Crystal, Symmetry, Case, Theory, Remark, m_e* [m₀]
CoI3, C2/m, "sheet, 2 layers", hybrid DFT (HSE06), doubtful, 4.76
KRhTe2, P-3m1, -, r2SCAN+D3(BJ), -, 0.29
Al6AsN5, P31m, -, DFT (r2SCAN), -, 0.29
ordered CrGaSe2.5S0.5, Cm, -, rev-vdW-DF2, -, 0.81
PtS2, R-3m, "sheet, 1 layer", HSEsol, -, 0.35
CoFCl, P21/m, "sheet, 2 layers", mTASK, doubtful, 8.52
SiGeS4, P21, -, rVV10, -, 0.90
RbScGeBr6, P312, -, DFT-PBEsol, doubtful, 7.29